Crystal	Symmetry	Functional	Result
NiCu2SbS4	I-42m	r²SCAN	shortest Ni–S bond length 2.22 Å; shortest Cu–S bond length 2.30 Å; shortest Sb–S bond length 2.49 Å
RuZnLiNa3O6	C2	r²SCAN	shortest Ru–O bond length 1.92 Å; shortest Zn–O bond length 2.06 Å; shortest Li–O bond length 2.14 Å; shortest Na–O bond length 2.28 Å